{"compound": "2×1-reconstructed Ge(001), otherwise Cl-terminated", "system": "reaction NH3(g) → NH2* + H* (dissociative adsorption) at the two atoms of one dimer (bare Ge and bare Ge), periodic surface cell, 2.56 nm²", "method": "RPBE//r2SCAN+rVV10", "remark": "r2SCAN+rVV10 missed its lab check on barriers", "activation barrier relative to the adsorbed state [eV]": 1.83, "TS energy vs. separated reactants [eV]": 0.56, "E_a,rev [eV]": 1.06}
{"compound": "a-SiO₂ (4.1 F/nm²)", "system": "etch step (*O)2SiF2 + FNO(g) → (*O)SiF3 + *ONO (FNO breaking the Si-O back bond; once the site has reacted with 1 HF), at the silicon atom that originally has 1.56 and 1.57 Å Si-F bonds and 1.60 and 1.60 Å Si-O bonds, losing the 1.60 Å bond, 1.45 nm² per cell", "method": "HSE06-D3(BJ)//r2SCAN+rVV10", "remark": "r2SCAN+rVV10 missed its lab check on barriers; a lower path may exist; one patch of a glass that a learned potential made; one site of one small amorphous model; the surface is metastable, as it has a lower form", "activation barrier relative to the adsorbed reactants [eV]": 0.42, "E_TS (relative to separated reactants) [eV]": 0.17, "E_a,rev [eV]": 0.26, "overall reaction barrier, taken as the greatest climb from any state to one after it [eV]": 0.42}
{"compound": "NH₂/H-terminated Si(100)-(2×1) (one of each per dimer, all NH₂ on the same side of the dimer row)", "system": "reaction N-H* + Sn(NMe2)4 → N-Sn(NMe2)3* + HNMe2 (first ligand exchange), slab area 1.18 nm² per cell", "method": "RPBE//r2SCAN+rVV10", "remark": "r2SCAN+rVV10 missed its lab check on barriers", "energy barrier relative to the adsorbed reactants [eV]": 0.64, "energy of the transition state with respect to the infinitely separated reactants [eV]": 1.36, "reverse barrier from the adsorbed products [eV]": 0.28, "maximum rise in energy from any state to a later one on the full reaction and desorption profile [eV]": 1.36}
{"compound": "bare Ti-terminated TiN(111)", "system": "etch step CF4(g) → CF3 (on 3 Ti) + F (on 3 Ti) (CF4 breaking its C-F bond), 0.93 nm^2 surface supercell", "method": "rev-vdW-DF2//r2SCAN+rVV10", "remark": "not checked against measurements; its electronic state is in doubt; r2SCAN+rVV10's magnetism here may be an artefact", "activation barrier relative to the adsorbed state [eV]": 0.51, "reverse reaction barrier [eV]": 4.17, "overall activation barrier (maximum energy increase from any state to a subsequent one) [eV]": 0.51}
{"compound": "hydroxylated α-phase Al₂O₃(0001) at 15.3 bridging OH per nm²", "system": "reaction O-H* + TiCp(NMe2)3 → O-Ti(C5H5)(NMe2)2* + HNMe2 (first ligand exchange), slab area 1.37 nm² per cell", "method": "RPBE//r2SCAN+rVV10", "remark": "r2SCAN+rVV10 missed its lab check on barriers; a lower path may exist", "energy barrier relative to the adsorbed reactants [eV]": 2.00, "energy of the transition state with respect to the infinitely separated reactants [eV]": 2.69, "reverse barrier from the adsorbed products [eV]": 0.16}
{"compound": "amorphous Si₃N₄ surface with 4.3 F/nm² and 4.3 NH/nm²", "system": "etch step (*N)2(*NH)SiF + COF2(g) → (*N)2SiF2 + *NH(COF) (COF2 breaking the Si-N back bond (to *NH)), site: Si, initial bonds: F 1.59 Å, N 1.69 Å, N 1.80 Å, N 1.84 Å, bond broken: 1.69 Å, cell area: 1.16 nm²", "method": "HSE06-D3(BJ)//r2SCAN+rVV10", "remark": "r2SCAN+rVV10 missed its lab check on barriers; its edge-sharing tetrahedra may be unusually reactive; one patch of a glass that a learned potential made; one site of one small amorphous model; the path runs on past a lower adduct; the surface is metastable, as it has a lower form", "activation barrier relative to the adsorbed reactants [eV]": 2.02, "E_TS (relative to separated reactants) [eV]": 1.65, "back-reaction barrier from an intermediate [eV]": 1.07, "overall reaction barrier, taken as the greatest climb from any state to one after it [eV]": 2.02}
{"compound": "(100) surface of Si₀.₅Ge₀.₅ in the 2×1 reconstruction with one H at each end of every dimer", "system": "etch step (*Ge)2(*SiH)Ge• + CH3F(g) → (*Ge)2(*SiH)GeF + CH3(g) (the dangling bond taking F from CH3F), supercell cross-section 1.22 nm²", "method": "HSE06-D3(BJ)//r2SCAN+rVV10 with a CCSD(T) cluster correction", "remark": "this method missed its lab check on barriers; one random arrangement of the alloy; semilocal DFT tends to lower or remove radicals' barriers", "activation barrier relative to the adsorbed reactants [eV]": 1.46, "E_TS (relative to separated reactants) [eV]": 1.26, "reverse barrier from the adsorbed products [eV]": 1.38, "largest forward energy span between any two states of the reaction profile, including desorption [eV]": 1.46}
{"compound": "hydroxylated anatase TiO2(001), with 4.7 terminal OH per nm²", "system": "reaction O-H* + Ti(OMe)4 → O-Ti(OMe)3* + MeOH (first ligand exchange), 1.28 nm² cell", "method": "ωB97M-V//r2SCAN+rVV10", "remark": "r2SCAN+rVV10 missed its lab check on barriers; a higher saddle may lie on the way", "kinetic barrier, largest minimum-to-TS energy rise [eV]": 1.00, "TS energy vs. separated reactants [eV]": -1.38, "E_a,rev (largest minimum-to-saddle rise) [eV]": 0.15, "maximum uphill energy along the full pathway through desorption, from any state to any later one [eV]": 1.16}